First-principles data

Calculations on the Li interstitial neighboring Mg on the Si site in low quartz (SiO2) (charge +1, spin 1, about C2 symmetry, nucleus: O with 2 Si at 1.59 to 1.64 Å, 2.52 Å from the atom with the most spin, mean of 2 alike) with HSE06 (remark: the ground state is unsure) yield an a_iso(¹⁷O) of -0.91 MHz, an axial component of the ¹⁷O hyperfine tensor, (A∥ − A_iso)/2 of -4.97 MHz, a ¹⁷O nuclear quadrupole coupling e²Qq/h of -5.07 MHz, an asymmetry of the EFG tensor of 0.34, a spin density integrated over the atom's Voronoi cell of 0.051 electrons and an atomic s spin population ρs (PAW sphere) of 0.001 electrons. With HSE06, we obtain for F on O's site next to Ga on Al's site in α-Al2O3 (R-3c) (charge 0, spin 1/2, about C1 symmetry, nucleus: O with 3 Al at 1.81 to 1.93 Å and 1 Ga at 2.25 Å, 2.25 Å from the atom with the most spin) (remark: this charge is never the stable one) an a_iso(¹⁷O) of -76.2 MHz, an axial component of the ¹⁷O hyperfine tensor, (A∥ − A_iso)/2 of -9.32 MHz, a ¹⁷O nuclear quadrupole coupling e²Qq/h of 2.47 MHz, an asymmetry of the EFG tensor of 0.71, a spin density integrated over the atom's Voronoi cell of 0.065 electrons and an atomic s spin population ρs (PAW sphere) of 0.008 electrons. Calculations on Ta on the Hf site neighboring Al on the Zr site in ordered Hf0.5Zr0.5O2 (Pc, no. 7) (polar orthorhombic phase, Hf and Zr in alternate (001) planes, charge +1, spin 1/2, about C1 symmetry, nucleus: O with 1 Ta at 2.04 Å and 2 Zr at 2.04 to 2.33 Å, 2.67 Å from the atom with the most spin) with DD-PBE0 on HSE06 geometries (remark: a lower, rearranged state exists) yield an a_iso(¹⁷O) of -8.75 MHz, an axial component of the ¹⁷O hyperfine tensor, (A∥ − A_iso)/2 of -9.25 MHz, a ¹⁷O nuclear quadrupole coupling e²Qq/h of 2.29 MHz and a spin density integrated over the atom's Voronoi cell of 0.052 electrons. Calculations on Si on the Zr site neighboring N on the O site in monoclinic ZrO2 (P2_1/c, no. 14) (charge 0, spin 1/2, on the O site with 4 Zr at a mean 2.21 Å, about C1 symmetry, nucleus: O with 3 Zr at 2.05 to 2.15 Å, 3.24 Å from the atom with the most spin) with PBEsol on HSE06 geometries (remark: this charge is never the stable one) yield an a_iso(¹⁷O) of -1.33 MHz, an axial component of the ¹⁷O hyperfine tensor, (A∥ − A_iso)/2 of -1.96 MHz, a ¹⁷O nuclear quadrupole coupling e²Qq/h of -0.59 MHz and a spin density integrated over the atom's Voronoi cell of 0.013 electrons. With DD-PBE0 on HSE06 geometries, we obtain for the Cu interstitial neighboring In on the Hf site in monoclinic HfO2 (P2_1/c, no. 14) (charge +1, spin 1/2, about C1 symmetry, nucleus: O with 1 Cu at 1.90 Å, 2 Hf at 2.09 to 2.17 Å and 1 In at 2.25 Å, 1.9 Å from the atom with the most spin) an a_iso(¹⁷O) of -33.3 MHz, an axial component of the ¹⁷O hyperfine tensor, (A∥ − A_iso)/2 of -16.9 MHz, a ¹⁷O nuclear quadrupole coupling e²Qq/h of -3.27 MHz and a spin density integrated over the atom's Voronoi cell of 0.093 electrons. With r²SCAN on HSE06 geometries, we obtain for Cr on the Ge site in rutile GeO2 (P4_2/mnm, no. 136) (charge -1, spin 3/2, about D2h symmetry, nucleus: O with 2 Ge at 1.84 to 1.86 Å and 1 Cr at 1.94 Å, 1.94 Å from the atom with the most spin, mean of 4 alike) (remark: in a test radical the isotropic part was over 25% off the all-electron value) an a_iso(¹⁷O) of 1.30 MHz and an axial component of the ¹⁷O hyperfine tensor, (A∥ − A_iso)/2 of -1.48 MHz. Calculations on Tc on the Mg site in B1 MgO (charge +3, spin 1, about D4h symmetry, nucleus: O with 6 Mg at 2.04 to 2.14 Å, 4.67 Å from the atom with the most spin, mean of 8 alike) with HSE06 yield an a_iso(¹⁷O) of -0.18 MHz, an axial component of the ¹⁷O hyperfine tensor, (A∥ − A_iso)/2 of -0.19 MHz, a ¹⁷O nuclear quadrupole coupling e²Qq/h of -0.29 MHz, an asymmetry of the EFG tensor of 0.66, a spin density integrated over the atom's Voronoi cell of 0.001 electrons and a p-orbital spin population in the atom's PAW sphere of 0.001 electrons. Calculations on Pt on the Ti site in tetragonal TiSrO3 (I4/mcm, no. 140) (charge +1, spin 1/2, about C1 symmetry, nucleus: O with 1 Pt at 1.95 Å, 1 Ti at 2.01 Å and 2 Sr at 2.65 to 2.69 Å, 1.95 Å from the atom with the most spin) with DD-PBE0 on HSE06 geometries (remark: some of the distortion may be the host's own) yield an a_iso(¹⁷O) of -4.71 MHz, an axial component of the ¹⁷O hyperfine tensor, (A∥ − A_iso)/2 of -14.8 MHz, a ¹⁷O nuclear quadrupole coupling e²Qq/h of -6.79 MHz and a spin density integrated over the atom's Voronoi cell of 0.091 electrons. Calculations on an O interstitial neighboring Y on the La site in hexagonal La2O3 (P-3m1, no. 164) (charge -1, spin 1/2, about Cs symmetry, nucleus: O with 1 O at 2.09 Å, 1 Y at 2.17 Å and 2 La at 2.39 Å, part of the defect and with the most spin) with HSE06 (remark: this charge is never the stable one) yield an a_iso(¹⁷O) of -92.0 MHz, an axial component of the ¹⁷O hyperfine tensor, (A∥ − A_iso)/2 of -85.5 MHz, a ¹⁷O nuclear quadrupole coupling e²Qq/h of -8.85 MHz, an asymmetry of the EFG tensor of 0.09, a spin density integrated over the atom's Voronoi cell of 0.540 electrons and an atomic s spin population ρs (PAW sphere) of 0.015 electrons. With HSE06, we obtain for Ca on the Ga site in monoclinic Ga2O3 (charge +1, spin 1, on the Ga site with 6 O at a mean 2.00 Å, about C1 symmetry, nucleus: O with 3 Ga at 1.91 to 2.06 Å, 4.92 Å from the atom with the most spin) an a_iso(¹⁷O) of -37.3 MHz, an axial component of the ¹⁷O hyperfine tensor, (A∥ − A_iso)/2 of -31.5 MHz, a ¹⁷O nuclear quadrupole coupling e²Qq/h of -2.50 MHz, an asymmetry of the EFG tensor of 0.27, a spin density integrated over the atom's Voronoi cell of 0.384 electrons and an atomic s spin population ρs (PAW sphere) of 0.012 electrons. With PBEsol on HSE06 geometries, we obtain for W on the Sn site in tetragonal rutile SnO2 (charge +1, spin 1/2, about D2h symmetry, nucleus: O with 1 W at 1.99 Å and 2 Sn at 2.10 to 2.11 Å, 1.99 Å from the atom with the most spin, mean of 4 alike) (remark: sensitive to the k-mesh) an a_iso(¹⁷O) of -1.20 MHz, an axial component of the ¹⁷O hyperfine tensor, (A∥ − A_iso)/2 of -2.40 MHz, a ¹⁷O nuclear quadrupole coupling e²Qq/h of 3.76 MHz and a spin density integrated over the atom's Voronoi cell of 0.034 electrons. With DD-PBE0 on HSE06 geometries, we obtain for N on O's site next to N on O's site in HfSiO4 (I41/amd) (charge -1, spin 1/2, about C1 symmetry, nucleus: O with 1 Si at 1.63 Å and 2 Hf at 2.12 to 2.25 Å, 2.81 Å from the atom with the most spin) (remark: this charge is never the stable one) an a_iso(¹⁷O) of -3.58 MHz, an axial component of the ¹⁷O hyperfine tensor, (A∥ − A_iso)/2 of -2.77 MHz and a spin density integrated over the atom's Voronoi cell of 0.014 electrons. Calculations on the H interstitial neighboring C on the O site in cubic In2O3 (charge 0, spin 1/2, about C1 symmetry, nucleus: O with 4 In at 2.18 to 2.25 Å and 1 H at 2.19 Å, 2.83 Å from the atom with the most spin) with DD-PBE0 on HSE06 geometries (remark: this charge is never the stable one) yield an a_iso(¹⁷O) of -14.5 MHz, an axial component of the ¹⁷O hyperfine tensor, (A∥ − A_iso)/2 of -5.94 MHz, a ¹⁷O nuclear quadrupole coupling e²Qq/h of 1.38 MHz and a spin density integrated over the atom's Voronoi cell of 0.033 electrons. With PBEsol on HSE06 geometries, we obtain for the H interstitial neighboring Si on the Y site in cubic Y2O3 (charge +1, spin 1/2, on the Y site with 6 O at a mean 2.28 Å, about C1 symmetry, nucleus: O with 1 Si at 1.67 Å and 3 Y at 2.36 to 2.54 Å, 1.67 Å from the atom with the most spin) (remark: this charge is never the stable one) an a_iso(¹⁷O) of -52.3 MHz, an axial component of the ¹⁷O hyperfine tensor, (A∥ − A_iso)/2 of -9.98 MHz, a ¹⁷O nuclear quadrupole coupling e²Qq/h of -2.84 MHz and a spin density integrated over the atom's Voronoi cell of 0.067 electrons. Calculations on F on the O site neighboring Ag on the Zn site in wurtzite ZnO (P6_3mc, no. 186) (charge +1, spin 1/2, about Cs symmetry, nucleus: O with 3 Zn at 1.94 to 1.99 Å and 1 Ag at 2.05 Å, 2.05 Å from the atom with the most spin, mean of 2 alike) with PBEsol on HSE06 geometries yield an a_iso(¹⁷O) of -8.61 MHz, an axial component of the ¹⁷O hyperfine tensor, (A∥ − A_iso)/2 of -19.9 MHz, a ¹⁷O nuclear quadrupole coupling e²Qq/h of -1.67 MHz and a spin density integrated over the atom's Voronoi cell of 0.124 electrons.